First-principles data

rev-vdW-DF2 run on adsorbed HfCp(N(CH₃)₂)2 on the Hf–N-terminated (100) surface of HfN finished: shortest Hf–N bond length between adsorbate and surface = 2.26 Å, shortest Hf-Hf bond length at the adsorbate/surface interface = 3.18 Å, shortest N–Hf bond length between adsorbate and surface = 2.27 Å, Hf–N bond length in the adsorbate = 2.31 Å, C–N bond length in the adsorbate = 1.47 Å, longest Hf-C bond length in the adsorbate = 2.52 Å
r2SCAN molecular dynamics run on Si(100)-(2×1):H surface (one H per dimer atom) after substitution of Br for H at 3.4 sites/nm², recoil ejection of SiBr from the surface, T = 0 K, supercell area 1.18 nm², one trajectory following a 19.03 eV outward normal recoil of the whole SiBr species, with its Si atom 2.07 Å deeper than the topmost atom and 3 Si–Si bonds to the surface finished: force pulling the SiBr fragment back toward the surface at 72.38 fs = 1.54 eV/Å, force pulling the SiBr fragment back toward the surface at 84.34 fs = 1.27 eV/Å, force pulling the SiBr fragment back toward the surface at 96.88 fs = 0.89 eV/Å, force pulling the SiBr fragment back toward the surface at 109.93 fs = 0.50 eV/Å, force pulling the SiBr fragment back toward the surface at 123.13 fs = 0.19 eV/Å
r2SCAN+rVV10 run on α-cristobalite SiO2(101) with 4.9 single silanols per nm², reaction O-SiH2I* + H2O2 → O-SiHI(OH)* + H2O (oxidant's insertion; following O-H* + SiH2I2 → O-SiH2I* + HI; the grafted Si is bonded to one O of the surface), 1.63 nm² cell (remark: not checked against measurements; other bonds change too) finished: reaction energy from separated reactants to separated products = -4.96 eV, reaction energy ΔE_r before product desorption, referenced to the separated reactants = -5.71 eV, ΔE_des (gaseous product) = 0.76 eV
r2SCAN run on SnS-type PbSnS₂ monolayer, SnS side up and PbS side down, diagonal-polar structure, own optimized cell (remark: not checked against measurements) finished: total energy with respect to the polar structure = 12.64 meV per 4-atom cell
PBEsol run on antipolar orthorhombic (Pbca) HfO2 with Sr on 6.25% of the cation sites and compensating vacancies on 3.12% of the O sites, clamped to the polar phase's (111) plane at 0% biaxial strain, in its own lowest orientation, one quasi-random Hf30Sr2O62 cell (remark: not checked against measurements) finished: calculated bandgap (counting any defect levels) = 4.07 eV
r2SCAN run on amorphous 2:1:3 indium-gallium-zinc oxide, O atom (bonded to 2 In and 2 Zn; 2.63 Å from the defect) at an O vacancy holding two H (charge 0; as two H on metals; the missing O was bonded to 3 In and 1 Zn; nearest metals In at 2.0 Å, In at 2.1 Å, Zn at 2.5 Å, In at 2.6 Å and Zn at 3.2 Å) (remark: not checked against measurements; a learned potential made the glass; with the core hole its sign may differ) finished: initial-state O 1s core-level binding energy shift relative to the O average in the defect-free film = 0.61 eV, O 1s binding energy shift without final-state effects, relative to the same atom in the absence of the defect = 0.04 eV
r2SCAN ΔSCF on r2SCAN+rVV10 geometries run on bare Ta(110) slab, surface Ta atom (bonded to 10 Ta, and to 2 C of the adsorbate; level with the adsorbate-free surface's top heavy atom) beside reacted C2H4 (split into C2H2 (on Ta) and 2 × H (on Ta)), adsorption density 0.81 nm⁻² (remark: other products may be lower) finished: Ta 4f7/2 binding energy (referenced to the Fermi level, calibrated to one measured line) = 22.09 eV, Ta 4f7/2 chemical shift referenced to the substrate's own Ta 4f7/2 line = 0.53 eV, initial-state Ta 4f7/2 chemical shift referenced to the substrate signal = 0.55 eV, Ta 4f7/2 final-state shift vs. the substrate line = -0.02 eV
PBEsol run on (La, Y)-codoped HfO₂ in the antipolar Pbca structure (3.12% and 3.12% cation substitution, respectively, with compensating vacancies at 1.56% of O sites), relaxed lattice parameters and positions (zero stress), one Hf₃₀LaYO₆₃ SQS, no configurational averaging (remark: not checked against measurements) finished: short lattice constant of the pseudocubic cell = 5.009 Å, middle pseudocubic lattice parameter = 5.079 Å, length of the longest pseudocubic cell edge = 5.238 Å
PBEsol run on C_i at the Σ3 (111)[11̄0] STGB in CsCl-type NiAl, one impurity atom per 0.57 nm² (remark: not checked against measurements; the fracture surfaces are metastable) finished: Rice-Wang ΔW_sep per solute, no solute migration to a better surface site after cleavage (< 0 embrittling) = -0.26 eV
rev-vdW-DF2 run on reaction Al(CH3)(Cp)* → Al(Cp)* + CH3* on Al/Ru-terminated RuAl(110) (remark: this method puts whole depositions too far uphill; an adsorbate's ring lies on the surface, and has nearly left its metal) finished: reaction energy relative to isolated adsorbed species, without coadsorbate interactions = 0.32 eV
rev-vdW-DF2 run on bond scission HCOOH(a) → COOH(a) + H(a) on Mo(321) with an ethylbenzene adlayer of 1.2 molecules/nm², 1.67 nm² cell, PhEt: ethylbenzene finished: stretched C-H bond length in the TS geometry (bond breaking) = 1.40 Å, imaginary frequency of the transition state (magnitude, rigid slab) = 453 cm-1, net QTAIM charge on the adsorbate in the transition state = -0.96 e, zero-point vibrational energy correction to the forward reaction barrier = -0.13 eV
PBEsol ΔSCF on r2SCAN+rVV10 geometries run on AlN(10-10), with one F on each top Al and one H on each top N, N atom (bonded to 2 C and Hf, and to Al of the surface) of intact adsorbed Hf(NMe2)4, adsorption density 1.08 nm⁻² (remark: its lab check passed, but had no case like this) finished: BE(N 1s) relative to E_vac of the surface prior to adsorption (single-line experimental calibration) = 404.15 eV, N 1s chemical shift referenced to the substrate's own N 1s line = 0.65 eV
PBEsol run on diffusion of the pair of substitutional Cu and a vacancy on Ti sites along the Σ13 (510)[001] symmetric tilt grain boundary in rock-salt TiN (remark: not checked against measurements) finished: ΔE_m ([001]) = 2.83 eV, ΔE_m ([15̄0]) = 3.41 eV, minimum migration barrier over directions, relative to the bulk value = -0.16 eV, migration barrier in the easiest direction minus the bulk's, plus the segregation energy = -1.45 eV
harmonic transition-state theory on r2SCAN+rVV10//rev-vdW-DF2 run on reaction Ta((CH3)3CN)(N(CH3)2)3(NH3)* → Ta((CH3)3CN)(N(CH3)2)2(NH3)* + N(CH3)2* on N-terminated ε-TaN(10-11) (remark: the same calculation in rev-vdW-DF2 missed its lab check on barriers; a pose with a barely broken bond is lower) finished: 200 °C forward rate constant, log10(k/s⁻¹) = 12.5, 300 °C forward rate constant, log10(k/s⁻¹) = 12.5, 400 °C forward rate constant, log10(k/s⁻¹) = 12.5
r2SCAN+rVV10 run on Pca2₁ Hf₀.₅Zr₀.₅O₂ with 3.12% Sr on cation sites, compensated by vacancies on 1.56% of O sites, in-plane cell vectors of the polar phase's (001) plane scaled by 0% biaxial strain, own orientation of lowest energy, one special quasi-random Zr₁₆Hf₁₅SrO₆₃ cell (remark: not checked against measurements) finished: short lattice constant of the pseudocubic cell = 5.046 Å, middle pseudocubic lattice parameter = 5.087 Å, length of the longest pseudocubic cell edge = 5.262 Å
HSE06 on r2SCAN geometries run on amorphous 1:2:1 indium-gallium-zinc oxide, O atom (neighbours Ga at 1.87 Å (which has 5 O), Zn at 1.91 Å (5 O), In at 2.15 Å (4 O); 2.62 Å from the defect) at an O vacancy holding one H (charge 0; as H on metal; the missing O was bonded to 2 In and 1 Ga; nearest metals Ga at 2.0 Å, In at 2.1 Å, In at 2.2 Å, In at 3.2 Å and Zn at 3.3 Å) (remark: not checked against measurements; a learned potential made the glass; it may ionize in a larger cell; this form is never the stable one in HSE06) finished: isotropic component of the ¹⁷O hyperfine tensor = -24.3 MHz, smallest-magnitude principal value of the ¹⁷O hyperfine tensor = -19.2 MHz, intermediate-magnitude principal value of the ¹⁷O hyperfine tensor = -19.4 MHz, largest-magnitude ¹⁷O A-tensor principal component = -34.3 MHz
HSE06 run on sapphire (aluminum oxide), point defect Ag_Al, charge 0, spin 1, about C3 symmetry, nucleus: Al with 6 O at 1.82 to 1.99 Å, 3.25 Å from the atom with the most spin, mean of 3 alike finished: Voronoi spin population of the atom = 0.000 electrons, site-projected net spin of s character (PAW sphere) = -0.001 electrons, local p-channel spin population (PAW-sphere projection) = -0.001 electrons, integrated d spin density inside the atomic PAW sphere = 0.001 electrons
HSE06 on r2SCAN geometries run on amorphous 10:1:1 indium-gallium-zinc oxide, In atom (bonded to 6 O; 3.78 Å from the defect) at an O vacancy (charge 0; the missing O was bonded to 3 In; nearest metals In at 2.1 Å, In at 2.2 Å, In at 2.8 Å, In at 3.6 Å and In at 3.6 Å) (remark: such values missed their lab check, which had only other elements; a learned potential made the glass; it may ionize in a larger cell; includes a lasting rearrangement of the glass) finished: ¹¹⁵In quadrupole coupling C_Q (eQV_zz/h) = 163 MHz
r2SCAN+rVV10 on r2SCAN geometries run on W atom inserted into amorphous Si₂N₂O, averaged over cells with only the lowest-energy site of each counted (remark: not checked against measurements; a learned potential made the glass; the guest binds to a flaw of the glass in some cells; inside a band) finished: E(+3/+2) - E_VBM = -0.29 eV
LAK on r2SCAN geometries run on amorphous indium gallium oxide with an atomic In:Ga ratio of 1:1, O atom (bonded to 2 In and 2 Ga at 1.94 to 2.21 Å) (the lower in coupling of 2 such), defect-free quenched configuration #8 (remark: such values missed their lab check; a learned potential made the glass) finished: ¹⁷O C_Q = 2.58 MHz
r2SCAN+rVV10 with HSE06 band edges run on alpha-germanium selenide, point defect Pd_Ge (remark: less sure for a partly filled d or f shell; a charge may not be stable) finished: E(0/-1) - E_VBM = 0.56 eV, E_CBM - E(0/-1) = 0.80 eV, E(-1/-2) - E_VBM = 0.72 eV, E_CBM - E(-1/-2) = 0.64 eV
HSE06 run on vacant O site near the boundary between non-crystalline La₂O₃ and non-crystalline SiO₂, 4.9 Å deep in amorphous La₂O₃ measured from interface 1, site bonded to 4 La atoms, Fermi level at its own VBM, O₂ molecules as reservoir (remark: one site in one model; includes a wider rearrangement of the stack; the carrier is trapped on other atoms nearby; not converged with the cell's size; not checked against measurements) finished: E^f (q = -1) = 9.89 eV
HSE06 on r2SCAN geometries run on Ga₂O₃ in the amorphous state, O atom (bonded to 3 Ga; 2.64 Å from the defect) at an O vacancy holding two H (charge +2; as one H on metal and a hydroxyl; the missing O was bonded to 3 Ga; nearest metals Ga at 1.7 Å, Ga at 2.1 Å, Ga at 2.9 Å, Ga at 3.3 Å and Ga at 3.4 Å) (remark: such values missed their lab check; a learned potential made the glass) finished: ¹⁷O C_Q = 5.64 MHz
r2SCAN run on amorphous Ga-Zn oxide (Ga:Zn = 5:1), O atom (bonded to 4 Ga; 2.60 Å from the defect) at an O vacancy holding two H (charge 0; as two H on metals; the missing O was bonded to 3 Ga; nearest metals Ga at 1.7 Å, Ga at 1.9 Å, Ga at 2.1 Å, Zn at 2.9 Å and Ga at 3.0 Å) (remark: such values missed their lab check; a learned potential made the glass) finished: ¹⁷O C_Q = 2.75 MHz, EFG asymmetry parameter η = 0.88
DD-PBE0 on HSE06 geometries run on baddeleyite-type hafnia, La_Hf–W_Hf center, charge 0, spin 1/2, about C1 symmetry, nucleus: W with 7 O at 1.92 to 2.23 Å, part of the defect and with the most spin (remark: transition-metal guests' couplings missed their lab check; the orbital term is left out, and may be large; the isotropic part lacks core polarization) finished: b(¹⁸³W) (hyperfine tensor with A∥ = a + 2b) = 33.5 MHz
LDA run on barium and tungsten co-doped ZrO₂, antipolar orthorhombic phase (Pbca), at 6.25% and 6.25% of cation sites, respectively, relaxed lattice parameters and positions (zero stress), one Zr₂₈Ba₂W₂O₆₄ SQS, no configurational averaging (remark: not checked against measurements) finished: short lattice constant of the pseudocubic cell = 5.038 Å, middle pseudocubic lattice parameter = 5.075 Å, length of the longest pseudocubic cell edge = 5.227 Å
r2SCAN with HSE06 band edges + a polaron self-interaction correction run on magnesium aluminate spinel, point defect Gd_Mg (remark: such peaks were too low in GaN; this method missed its lab check on levels) finished: peak photon energy emitted if hole capture by the 0 charge state is radiative = 5.60 eV
LAK on r2SCAN geometries run on amorphous 1:3:6 indium-gallium-zinc oxide, Ga atom (bonded to 4 O; 2.73 Å from the defect) at interstitial H (charge +1; as a hydroxyl; nearest metals Zn at 2.5 Å, Ga at 2.7 Å, In at 2.8 Å, Zn at 3.0 Å and Zn at 3.1 Å) (remark: such values missed their lab check; a learned potential made the glass) finished: ⁷¹Ga quadrupolar coupling constant C_Q = 12.5 MHz
r2SCAN+rVV10 run on clean (1̄11)-oriented monoclinic ZrO₂ surface, F atom (in F3S; bonded to S) of reacted SF4 (split into F3S (on O and Zr) and F (on Zr)), adsorption density 0.75 nm⁻² (remark: other products may be lower) finished: bonded F–S distance = 1.56 Å, height along the surface normal, measured from the adsorbate-free slab's topmost heavy atom = 2.2 Å
ωB97M-V/SMD//B3LYP-D4 run on the aqueous cleavage of the Si-O bond of Si(CH3)2-O in the ring Si(CH3)2O(SiH2O) (a cluster model of a low-k organosilicate) by H3PO4, 3 further explicit waters, etchant at 1 mol/L, an alternative to the lowest path found, associative path (remark: this method missed its lab check) finished: activation free energy at 25 °C (largest rise from the reactants or any earlier minimum) = 57.4 kJ/mol
harmonic transition-state theory on RPBE//rev-vdW-DF2 run on reaction Ir(Cp)* + O* → Ir(cyclo[CCHCHCHCH])* + OH* on Ir(211) (remark: an adsorbate's ring lies on the surface, and has nearly left its metal) finished: base-10 logarithm of the per-site reverse rate constant in s⁻¹ at 300 °C and unit coverages = 5.5
HSE06 run on ordinary As-As bond with 2 additional fluorine atoms close to the interface between an Al₂O₃ overlayer and As-terminated In₀.₅Ga₀.₅As(001), within In₀.₅Ga₀.₅As at 1.2 Å from interface 2, formed by Al₂O₃ and the lower In₀.₅Ga₀.₅As(001) surface terminated by arsenic (remark: one site in one model; a lower state of another sort isn't counted; the passivant doesn't stay bonded at the defect; includes a wider rearrangement of the stack; not checked against measurements) finished: binding energy relative to 2 atomic F (positive if bound), Fermi level at the center of the In₀.₅Ga₀.₅As bandgap = 8.95 eV, E_b(2 F), free-atom reference, positive if bound, E_F at E_C(In₀.₅Ga₀.₅As) = 9.36 eV